DFT results

Calculations on Ag2TiS3 in Cmc21 with AM05 yield an electron effective mass of 0.87 electron masses.